Simulation summary

With DFT (r2SCAN), we obtain for an O atom (bonded to 3 In at 2.06 to 2.11 Å) in non-crystalline In-Ga oxide of metal composition In:Ga = 2:1 (undefected host, quenched structure no. 4) (remark: such values missed their lab check; a learned potential made the glass) a C_Q(¹⁷O) of 2.11 MHz and a quadrupolar asymmetry parameter η$_Q$ of 0.89.

With DFT (r2SCAN), we obtain for an O atom (bonded to 2 In, 1 Ga and 1 Zn; 3.81 Å from the defect) at an O vacancy with one H 3.2 Å away (charge -1; as H on metal; the missing O was bonded to 3 In and 1 Ga; the metals nearest to the vacant site are Zn at 1.4 Å, In at 1.8 Å, In at 2.3 Å, Ga at 3.0 Å and Ga at 3.5 Å) in low-density amorphous InGaZnO$_4$ (5.53 g/cm³) (remark: such values missed their lab check; a learned potential made the glass; metals trap two of the electrons, and in HSE06 such forms are almost never as stable as charge +1; includes a lasting rearrangement of the glass) a C_Q(¹⁷O) of -1.87 MHz and a quadrupolar asymmetry parameter η$_Q$ of 0.17.

With LAK on r²SCAN geometries, we obtain for an O atom (bonded to 1 In and 2 Ga; 3.54 Å from the defect) at interstitial H (charge -1; as a hydroxyl; nearest metals Ga at 2.3 Å, Zn at 2.4 Å, Zn at 2.7 Å, In at 2.8 Å and Ga at 2.8 Å) in amorphous multicomponent oxide with In, Ga and Zn cations in a mole ratio of 1:3:2 (remark: such values missed their lab check; a learned potential made the glass; metals trap two of the electrons, and in HSE06 such forms are almost never as stable as charge +1; includes a lasting rearrangement of the glass) a C_Q(¹⁷O) of 4.21 MHz.

With DFT (r2SCAN), we obtain for an O atom (neighbours Ga at 1.93 Å (which has 4 O), In at 2.12 Å (4 O), In at 2.18 Å (5 O), In at 2.42 Å (6 O); 2.65 Å from the defect) at an O vacancy with one H 4.3 Å away (charge -1; as H on metal; the missing O was bonded to 1 In and 2 Ga; the metals nearest to the vacant site are Ga at 1.6 Å, Ga at 1.7 Å, In at 1.8 Å, Ga at 2.7 Å and Ga at 4.2 Å) in non-crystalline In-Ga oxide of metal composition In:Ga = 1:1 (remark: such values missed their lab check; a learned potential made the glass; metals trap two of the electrons, and in HSE06 such forms are almost never as stable as charge +1) a C_Q(¹⁷O) of 3.13 MHz and a quadrupolar asymmetry parameter η$_Q$ of 0.28.

With LAK on r²SCAN geometries, we obtain for an O atom (neighbours Ga at 1.81 Å (which has 4 O), In at 2.14 Å (5 O), In at 2.17 Å (4 O); 3.38 Å from the defect) at an O vacancy (charge 0; the missing O was bonded to 3 In; nearest metals In at 1.8 Å, In at 2.0 Å, In at 2.5 Å, Zn at 3.4 Å and Ga at 3.5 Å) in amorphous multicomponent oxide with In, Ga and Zn cations in a mole ratio of 2:3:1 (remark: such values missed their lab check; a learned potential made the glass) a C_Q(¹⁷O) of 3.91 MHz and a quadrupolar asymmetry parameter η$_Q$ of 0.47.

With HSE06 on r²SCAN geometries, we obtain for an O atom (bonded to 2 Ga and 1 Zn; 1.61 Å from the defect) at interstitial H (charge +1; as a hydroxyl; nearest metals Zn at 2.4 Å, Zn at 2.4 Å, In at 2.5 Å, In at 2.6 Å and Ga at 2.7 Å) in amorphous multicomponent oxide with In, Ga and Zn cations in a mole ratio of 2:1:2 (remark: such values missed their lab check; a learned potential made the glass) a C_Q(¹⁷O) of 5.11 MHz.

With LAK on r²SCAN geometries, we obtain for an O atom (bonded to 4 In; 3.02 Å from the defect) at an O vacancy holding one H (charge +1; as H on metal; the missing O was bonded to 4 In; nearest metals In at 2.1 Å, In at 2.2 Å, In at 2.2 Å, In at 2.4 Å and In at 3.8 Å) in non-crystalline In-Zn oxide of metal composition In:Zn = 5:1 (remark: such values missed their lab check; a learned potential made the glass; includes a lasting rearrangement of the glass) a C_Q(¹⁷O) of 1.96 MHz.

Calculations on an O atom (neighbours Ga at 1.86 Å (which has 4 O), Ga at 1.89 Å (3 O), In at 2.13 Å (6 O); 2.42 Å from the defect) at an O vacancy holding one H (charge -1; as H on metal; the missing O was bonded to 1 In and 2 Ga; nearest metals Ga at 1.4 Å, Ga at 1.6 Å, In at 2.4 Å, Ga at 2.9 Å and Ga at 3.4 Å) in non-crystalline In-Ga oxide of metal composition In:Ga = 1:5 with LAK on r²SCAN geometries (remark: such values missed their lab check; a learned potential made the glass; metals trap two of the electrons, and in HSE06 such forms are almost never as stable as charge +1) yield a C_Q(¹⁷O) of -5.08 MHz and a quadrupolar asymmetry parameter η$_Q$ of 0.61.

Calculations on an O atom (bonded to 2 Ga and 1 Zn at 1.80 to 1.94 Å) in amorphous multicomponent oxide with In, Ga and Zn cations in a mole ratio of 1:4:1 (undefected host, quenched structure no. 6) with DFT (r2SCAN) (remark: such values missed their lab check; a learned potential made the glass) yield a C_Q(¹⁷O) of 4.35 MHz and a quadrupolar asymmetry parameter η$_Q$ of 0.78.

Calculations on an O atom (bonded to 2 In and 1 Zn at 1.92 to 2.11 Å) in amorphous multicomponent oxide with In, Ga and Zn cations in a mole ratio of 3:2:1 (undefected host, quenched structure no. 3) with DFT (r2SCAN) (remark: such values missed their lab check; a learned potential made the glass) yield a C_Q(¹⁷O) of 3.63 MHz and a quadrupolar asymmetry parameter η$_Q$ of 0.32.

With DFT (r2SCAN), we obtain for an O atom (bonded to 3 Ga; to 3 Ga and 1 Zn without the defect; 2.03 Å from the defect) at an O vacancy (charge 0; the missing O was bonded to 3 Ga; nearest metals Ga at 1.5 Å, Ga at 1.7 Å, Ga at 2.4 Å, Ga at 3.1 Å and Ga at 3.4 Å) in non-crystalline Ga-Zn oxide of metal composition Ga:Zn = 5:1 (remark: such values missed their lab check; a learned potential made the glass) a C_Q(¹⁷O) of 5.42 MHz and a quadrupolar asymmetry parameter η$_Q$ of 0.48.

Calculations on an O atom (of a hydroxyl; neighbours Ga at 1.95 Å (which has 5 O), Zn at 2.07 Å (5 O); H at 0.976 Å; 0.98 Å from the defect) at an O vacancy holding two H (charge +2; as one H on metal and a hydroxyl; the missing O was bonded to 2 Ga and 1 Zn; nearest metals Ga at 1.5 Å, Zn at 2.4 Å, Ga at 2.5 Å, Zn at 3.1 Å and Zn at 3.3 Å) in amorphous Ga-Zn oxide (Ga:Zn = 1:1) with DFT (r2SCAN) (remark: such values missed their lab check; a learned potential made the glass; the sign means little, as η is near 1) yield a C_Q(¹⁷O) of 6.07 MHz and a quadrupolar asymmetry parameter η$_Q$ of 0.98.

With LAK on r²SCAN geometries, we obtain for an O atom (bonded to 3 In; 2.96 Å from the defect) at an O vacancy holding one H (charge -1; as H on metal; the missing O was bonded to 4 In; nearest metals In at 2.0 Å, In at 2.0 Å, In at 2.5 Å, In at 2.5 Å and Zn at 3.4 Å) in amorphous In-Ga-Zn oxide (In:Ga:Zn = 10:1:1) (remark: such values missed their lab check; a learned potential made the glass; it may ionize in a larger cell; metals trap two of the electrons, and in HSE06 such forms are almost never as stable as charge +1) a C_Q(¹⁷O) of 5.44 MHz.

With DFT (r2SCAN), we obtain for an O atom (bonded to 3 In and 1 Zn; 3.87 Å from the defect) at an O vacancy with one H 2.7 Å away (charge -1; as H on metal; the missing O was bonded to 4 In; the metals nearest to the vacant site are In at 1.9 Å, In at 2.3 Å, In at 2.6 Å, In at 2.7 Å and In at 2.8 Å) in amorphous multicomponent oxide with In, Ga and Zn cations in a mole ratio of 3:1:1 (remark: such values missed their lab check; a learned potential made the glass; it may ionize in a larger cell; metals trap two of the electrons, and in HSE06 such forms are almost never as stable as charge +1) a C_Q(¹⁷O) of 3.85 MHz and a quadrupolar asymmetry parameter η$_Q$ of 0.41.

With LAK on r²SCAN geometries, we obtain for an O atom (bonded to 1 In and 2 Ga; 3.38 Å from the defect) at an O vacancy (charge +2; the missing O was bonded to 1 In and 2 Ga; nearest metals Ga at 1.8 Å, In at 2.1 Å, Ga at 2.6 Å, Ga at 3.2 Å and In at 3.3 Å) in non-crystalline In-Ga oxide of metal composition In:Ga = 1:2 (remark: such values missed their lab check; a learned potential made the glass; includes a lasting rearrangement of the glass) a C_Q(¹⁷O) of 4.98 MHz.

Calculations on an O atom (bonded to 1 In, 1 Ga and 2 Zn; 2.90 Å from the defect) at an O vacancy holding one H (charge -1; as H on metal; the missing O was bonded to 3 In and 1 Zn; nearest metals In at 2.0 Å, Zn at 2.4 Å, In at 2.4 Å, In at 2.5 Å and Zn at 2.9 Å) in amorphous In-Ga-Zn oxide (In:Ga:Zn = 2:1:3) with DFT (r2SCAN) (remark: such values missed their lab check; a learned potential made the glass; metals trap two of the electrons, and in HSE06 such forms are almost never as stable as charge +1; includes a lasting rearrangement of the glass) yield a C_Q(¹⁷O) of -1.97 MHz and a quadrupolar asymmetry parameter η$_Q$ of 0.53.